Computed values

[r2SCAN] pseudowollastonite-type SrSiO3: per-axis rms displacement of Sr atoms from equilibrium at 298 K = 0.082 Å, per-axis rms displacement of Si atoms from equilibrium at 298 K = 0.072 Å, per-axis rms displacement of O atoms from equilibrium at 298 K = 0.095 Å
[r2SCAN] chalcopyrite ZnGeAs2: per-axis rms displacement of Zn atoms from equilibrium at 298 K = 0.105 Å, per-axis rms displacement of Ge atoms from equilibrium at 298 K = 0.087 Å, per-axis rms displacement of As atoms from equilibrium at 298 K = 0.088 Å
[r2SCAN] orthorhombic PdSeO3 in No. 62: per-axis rms displacement of Pd atoms from equilibrium at 298 K = 0.082 Å, per-axis rms displacement of Se atoms from equilibrium at 298 K = 0.085 Å, per-axis rms displacement of O atoms from equilibrium at 298 K = 0.108 Å
[r2SCAN+rVV10] YH2Br in P-3m1: per-axis rms displacement of Y atoms from equilibrium at 298 K = 0.081 Å, per-axis rms displacement of H atoms from equilibrium at 298 K = 0.151 Å, per-axis rms displacement of Br atoms from equilibrium at 298 K = 0.099 Å
[r2SCAN+rVV10] rhombohedral MoTeSe in No. 160: per-axis rms displacement of Mo atoms from equilibrium at 298 K = 0.072 Å, per-axis rms displacement of Te atoms from equilibrium at 298 K = 0.078 Å, per-axis rms displacement of Se atoms from equilibrium at 298 K = 0.078 Å
[r2SCAN] cubic Sc4Ru7Ge6 in No. 229: per-axis rms displacement of Sc atoms from equilibrium at 298 K = 0.089 Å, per-axis rms displacement of Ru atoms from equilibrium at 298 K = 0.067 Å, per-axis rms displacement of Ge atoms from equilibrium at 298 K = 0.070 Å
[r2SCAN] monoclinic Nb2Se in No. 12: per-axis rms displacement of Nb atoms from equilibrium at 298 K = 0.066 Å, per-axis rms displacement of Se atoms from equilibrium at 298 K = 0.072 Å
[r2SCAN+rVV10] orthorhombic Ba3Al2As4 in No. 62: per-axis rms displacement of Ba atoms from equilibrium at 298 K = 0.111 Å, per-axis rms displacement of Al atoms from equilibrium at 298 K = 0.097 Å, per-axis rms displacement of As atoms from equilibrium at 298 K = 0.101 Å
[r2SCAN] cubic Y2Ir2O7 in No. 227: per-axis rms displacement of Y atoms from equilibrium at 298 K = 0.071 Å, per-axis rms displacement of Ir atoms from equilibrium at 298 K = 0.048 Å, per-axis rms displacement of O atoms from equilibrium at 298 K = 0.071 Å
[r2SCAN+U] BiMnO(AsO4) in P-1: per-axis rms displacement of Bi atoms from equilibrium at 298 K = 0.089 Å, per-axis rms displacement of Mn atoms from equilibrium at 298 K = 0.095 Å, per-axis rms displacement of As atoms from equilibrium at 298 K = 0.081 Å, per-axis rms displacement of O atoms from equilibrium at 298 K = 0.104 Å
[r2SCAN] monoclinic Ba3CaIr2O9 in No. 15: per-axis rms displacement of Ba atoms from equilibrium at 298 K = 0.100 Å, per-axis rms displacement of Ca atoms from equilibrium at 298 K = 0.072 Å, per-axis rms displacement of Ir atoms from equilibrium at 298 K = 0.065 Å, per-axis rms displacement of O atoms from equilibrium at 298 K = 0.106 Å
[r2SCAN] BaAg2 in P6/mmm: per-axis rms displacement of Ba atoms from equilibrium at 298 K = 0.124 Å, per-axis rms displacement of Ag atoms from equilibrium at 298 K = 0.137 Å
[r2SCAN] Ba2Cu(OH)6 in P21/c: per-axis rms displacement of Ba atoms from equilibrium at 298 K = 0.098 Å, per-axis rms displacement of Cu atoms from equilibrium at 298 K = 0.099 Å, per-axis rms displacement of O atoms from equilibrium at 298 K = 0.118 Å, per-axis rms displacement of H atoms from equilibrium at 298 K = 0.163 Å
[r2SCAN] cubic FrCaBO3 in No. 198: per-axis rms displacement of Fr atoms from equilibrium at 298 K = 0.137 Å, per-axis rms displacement of Ca atoms from equilibrium at 298 K = 0.100 Å, per-axis rms displacement of B atoms from equilibrium at 298 K = 0.105 Å, per-axis rms displacement of O atoms from equilibrium at 298 K = 0.126 Å
[r2SCAN] ullmannite-type IrSbSe: per-axis rms displacement of Ir atoms from equilibrium at 298 K = 0.054 Å, per-axis rms displacement of Sb atoms from equilibrium at 298 K = 0.059 Å, per-axis rms displacement of Se atoms from equilibrium at 298 K = 0.061 Å
[r2SCAN] monoclinic KNaV2O6 in No. 15: per-axis rms displacement of K atoms from equilibrium at 298 K = 0.146 Å, per-axis rms displacement of Na atoms from equilibrium at 298 K = 0.129 Å, per-axis rms displacement of V atoms from equilibrium at 298 K = 0.104 Å, per-axis rms displacement of O atoms from equilibrium at 298 K = 0.133 Å
[r2SCAN+U+rVV10] rhombohedral CaMn3Cl8 in No. 166: per-axis rms displacement of Ca atoms from equilibrium at 298 K = 0.153 Å, per-axis rms displacement of Mn atoms from equilibrium at 298 K = 0.135 Å, per-axis rms displacement of Cl atoms from equilibrium at 298 K = 0.134 Å
[r2SCAN+rVV10] rhombohedral Mg2TeSe in No. 160: per-axis rms displacement of Mg atoms from equilibrium at 298 K = 0.134 Å, per-axis rms displacement of Te atoms from equilibrium at 298 K = 0.127 Å, per-axis rms displacement of Se atoms from equilibrium at 298 K = 0.121 Å
[r2SCAN] MgGa4O7 in C2/c: per-axis rms displacement of Mg atoms from equilibrium at 298 K = 0.079 Å, per-axis rms displacement of Ga atoms from equilibrium at 298 K = 0.075 Å, per-axis rms displacement of O atoms from equilibrium at 298 K = 0.090 Å
[r2SCAN] cubic YHg in No. 221: per-axis rms displacement of Y atoms from equilibrium at 298 K = 0.105 Å, per-axis rms displacement of Hg atoms from equilibrium at 298 K = 0.130 Å
[r2SCAN+rVV10] orthorhombic SiAsSe in No. 52: per-axis rms displacement of Si atoms from equilibrium at 298 K = 0.105 Å, per-axis rms displacement of As atoms from equilibrium at 298 K = 0.107 Å, per-axis rms displacement of Se atoms from equilibrium at 298 K = 0.122 Å
[r2SCAN+U] Na2UO2(BO3) in Cmcm: per-axis rms displacement of Na atoms from equilibrium at 298 K = 0.161 Å, per-axis rms displacement of U atoms from equilibrium at 298 K = 0.068 Å, per-axis rms displacement of B atoms from equilibrium at 298 K = 0.086 Å, per-axis rms displacement of O atoms from equilibrium at 298 K = 0.118 Å
[r2SCAN] orthorhombic CuAlTeS in No. 24: per-axis rms displacement of Cu atoms from equilibrium at 298 K = 0.133 Å, per-axis rms displacement of Al atoms from equilibrium at 298 K = 0.099 Å, per-axis rms displacement of Te atoms from equilibrium at 298 K = 0.096 Å, per-axis rms displacement of S atoms from equilibrium at 298 K = 0.097 Å
[r2SCAN+U] Cs2NaCoF6 in C2/m: per-axis rms displacement of Cs atoms from equilibrium at 298 K = 0.128 Å, per-axis rms displacement of Na atoms from equilibrium at 298 K = 0.118 Å, per-axis rms displacement of Co atoms from equilibrium at 298 K = 0.097 Å, per-axis rms displacement of F atoms from equilibrium at 298 K = 0.135 Å
[r2SCAN] tetragonal Ni2B in No. 140: per-axis rms displacement of Ni atoms from equilibrium at 298 K = 0.063 Å, per-axis rms displacement of B atoms from equilibrium at 298 K = 0.076 Å
[r2SCAN] D022 TaAl3 in I4/mmm: per-axis rms displacement of Ta atoms from equilibrium at 298 K = 0.050 Å, per-axis rms displacement of Al atoms from equilibrium at 298 K = 0.071 Å
[r2SCAN+U] tetragonal CrZrSnO6 in No. 102: per-axis rms displacement of Cr atoms from equilibrium at 298 K = 0.058 Å, per-axis rms displacement of Zr atoms from equilibrium at 298 K = 0.069 Å, per-axis rms displacement of Sn atoms from equilibrium at 298 K = 0.058 Å, per-axis rms displacement of O atoms from equilibrium at 298 K = 0.075 Å
[r2SCAN] hexagonal InGaO3 in P63/mmc: per-axis rms displacement of In atoms from equilibrium at 298 K = 0.067 Å, per-axis rms displacement of Ga atoms from equilibrium at 298 K = 0.060 Å, per-axis rms displacement of O atoms from equilibrium at 298 K = 0.072 Å
[r2SCAN+U] monoclinic Ba3CrHf2O9 in No. 12: per-axis rms displacement of Ba atoms from equilibrium at 298 K = 0.073 Å, per-axis rms displacement of Cr atoms from equilibrium at 298 K = 0.057 Å, per-axis rms displacement of Hf atoms from equilibrium at 298 K = 0.053 Å, per-axis rms displacement of O atoms from equilibrium at 298 K = 0.079 Å
[r2SCAN] rhombohedral AlN in No. 160: per-axis rms displacement of Al atoms from equilibrium at 298 K = 0.055 Å, per-axis rms displacement of N atoms from equilibrium at 298 K = 0.058 Å
[r2SCAN] orthorhombic K2PbO3 in No. 36: per-axis rms displacement of K atoms from equilibrium at 298 K = 0.136 Å, per-axis rms displacement of Pb atoms from equilibrium at 298 K = 0.098 Å, per-axis rms displacement of O atoms from equilibrium at 298 K = 0.131 Å
[r2SCAN] hexagonal La3NiGaS7 in No. 173: per-axis rms displacement of La atoms from equilibrium at 298 K = 0.094 Å, per-axis rms displacement of Ni atoms from equilibrium at 298 K = 0.098 Å, per-axis rms displacement of Ga atoms from equilibrium at 298 K = 0.094 Å, per-axis rms displacement of S atoms from equilibrium at 298 K = 0.096 Å